First-principles data

rhombohedral Sr2LaSbO6 (space group No. 148) by r2SCANh → net moment 0.00 μB/atom
Sc2Se2S (space group C2/m) by HSE → energy of formation -1.99 eV/atom
LiNi2AlO6 (space group C2/m) by r²SCAN → shear modulus 49 GPa, Young's modulus 123 GPa
Cs2Zn3N2S (space group Cc) by r²SCAN → net moment 0.00 μB/atom